| Crystal | Symmetry | System | Functional | Remark | Result |
|---|---|---|---|---|---|
| Pt5 Sn2 | P4/mmm, #123 | +2% uniaxial strain along [110] | rev-vdW-DF2 | - | average DOS within approximately ±0.2 eV of the Fermi level 0.211 states/eV per atom |
| Cu1 In1 O6 Sn2 | R3, #146 | -1% uniaxial strain along [11-20] | r²SCAN | doubtful: the average over energy may be far from the value at the Fermi level itself, and can even change the other way | average DOS within approximately ±0.2 eV of the Fermi level 0.683 states/eV per atom |
| Se2 Sn1 Te2 Zr1 | P-3m1, #164 | -3% biaxial strain in the (0001) plane | v2-sregTM | - | average DOS within approximately ±0.2 eV of the Fermi level 0.328 states/eV per atom |
| C3 Hf5 Si1 Ta1 | P3m1, #156 | - | vdW-DF3-opt1 | - | average DOS within approximately ±0.2 eV of the Fermi level 0.477 states/eV per atom |
| Nb2 Pt1 S4 Se2 | C2/m, #12 | -2.4% biaxial strain in the (010) plane | GFN1-xTB (tight binding) | - | average DOS within approximately ±0.2 eV of the Fermi level 0.282 states/eV per atom |
| As1 Ni1 Zr1 | Cmcm, #63 | -0.8% biaxial strain in the (001) plane | rev-vdW-DF2 | - | average DOS within approximately ±0.2 eV of the Fermi level 0.816 states/eV per atom; strain energy per atom 1.211 meV per atom; average of the two in-plane principal stresses (tension taken as positive) -1.387 GPa |
| Cr1 Ge1 Ta1 | P-62m, #189 | - | GGA-PBEsol | - | average DOS within approximately ±0.2 eV of the Fermi level 0.556 states/eV per atom |
| Co5 Ir2 Ni3 | P3m1, #156 | on the lattice of Ru3Ir2Co5 | GGA-PBEsol | - | average DOS within approximately ±0.2 eV of the Fermi level 1.327 states/eV per atom; DOS spin polarization near E_F -36.75 %; largest on-site spin moment 1.767 μ_B |
| ZrW2MoC4 | C2/m | - | GGA-PBEsol | - | average DOS within approximately ±0.2 eV of the Fermi level 0.410 states/eV per atom |
| Mo1 Pd4 W1 | P4/mmm, #123 | +1.5% shear strain between [001] and [110] | r²SCAN | - | average DOS within approximately ±0.2 eV of the Fermi level 0.719 states/eV per atom; strain energy per atom 1.197 meV per atom; shear stress 1.689 GPa |
| YFeIrSi2 | I-4m2 | - | GGA-PBEsol | - | average DOS within approximately ±0.2 eV of the Fermi level 0.465 states/eV per atom; VRH shear modulus G 100.2 GPa; aggregate Young's modulus Y (VRH) 251.9 GPa; elastic modulus C11 294.7 GPa; elastic modulus C12 119.0 GPa; elastic modulus C13 111.0 GPa |
| Al2 As1 Ga2 N3 | P3m1, #156 | -1.2% uniaxial strain along [0001] | HSE | - | average DOS within approximately ±0.2 eV of the Fermi level 0.039 states/eV per atom |